Calculated properties

Within HSE06, the (1 1 0) face of Hf3CuC [No. 63] (slab thickness = 6.3 Å) is found to have a vacuum work function of 3.13 eV.

Within r²SCAN, the (11-20) surface of Sc2PBi [R3m] (3.7 Å film) is found to have a vacuum work function of 4.07 eV.

Within HSEsol, the (0 1 0) face of HfNb2B4 [No. 71] (slab thickness = 8.3 Å) is found to have a vacuum work function of 4.49 eV.

The (0 1 0) face of LaCo2Ga5 [No. 71] (slab thickness = 6.8 Å) was studied in BEEF-vdW, where its vacuum work function equals 4.22 eV.

The (1 1 0) face of Ti4TaFe5 [No. 123] (slab thickness = 8.3 Å) was studied in r²SCAN (remark: doubtful), where its vacuum work function equals 4.58 eV.

The (1 1 0) face of NbRu5Si4 [No. 123] (slab thickness = 4.1 Å) was studied in PBEsol, where its vacuum work function equals 4.74 eV.

Within WC, a (110) film of Mg8La (approximately 14 Å thick, {100} in cubic notation, with calcium replacing the outermost magnesium) is found to have a vacuum work function of 1.85 eV.

The (1 1 1) face of Cs2WBr6 [No. 225] (slab thickness = 18.3 Å) was studied in optB88-vdW, where its vacuum work function equals 4.18 eV.

Within BLYP, the (100) surface of La2Pd4P3 [I-4m2] (8.3 Å film) is found to have a vacuum work function of 3.65 eV.

The (1 0 0) face of Pt2Au [No. 139] (slab thickness = 5.6 Å) was studied in HSE06, where its vacuum work function equals 5.44 eV.

The (0 0 1) face of IrRh [No. 59] (slab thickness = 10.8 Å) was studied in HSE06, where its vacuum work function equals 4.49 eV.

Within HSE12, the (1 0 0) face of CaAu4Cd2 [No. 139] (slab thickness = 10.6 Å) is found to have a vacuum work function of 4.46 eV.